Simulation summary

* OH-terminated 4H-SiC(0001), one OH per outermost Si atom, ordered monolayer of the silanetriol C12H25F3O3Si (O-H* + R-Si(OH)3 → O-Si(OH)2R* + H2O, R = 12,12,12-trifluorododecyl), 1-molecule cell, 4.07 molecules/nm²: rev-vdW-DF2 (remark: this kind of calculation missed its lab check; on the hexagonally stacked one of this polytype's two terraces; the silanes aren't cross-linked) d<sub>SAM</sub> (top uncoated-surface atom to top adsorbate atom, excl. H) 14.5 Å